| formula | symmetry | case | theory | result |
|---|---|---|---|---|
| Ba3SrPBr5 | Imm2, orthorhombic | - | MACE-MPA-0+D3(BJ) (machine-learned potential) | modulus of rigidity (Hill average) 12.40 GPa; Young's modulus (Voigt–Reuss–Hill average) 31.99 GPa; maximum phonon frequency at Γ (simulation cell) 208.4 cm^-1; Poisson's ratio (Voigt–Reuss–Hill average) 0.290; longitudinal wave speed cL in a polycrystal 3.156 km s⁻¹; S-wave velocity of the polycrystalline material 1.717 km s⁻¹ |
| Ca2Pd2In | C2/c, monoclinic | - | BEEF-vdW | cell volume per atom 24.1 Å³ per atom |
| MnRhAs | P63mc, hexagonal | (11-20) face, 8.1 Å film | DFT-PBEsol | γ_surf 1.42 J/m2 |
| IrRh6Co7 | P3m1, trigonal | Cu atom occupying a Co lattice site (site 7 of 7), 14.3% Cu | DFT-r2SCAN | electronic density of states near the Fermi level (within about 0.4 eV) 0.995 states/eV per atom; spin polarisation near the Fermi level -17.35 %; total spin moment ms of the cell 15.26 μ_B; maximum spin magnetic moment on a single atom 2.091 μ_B |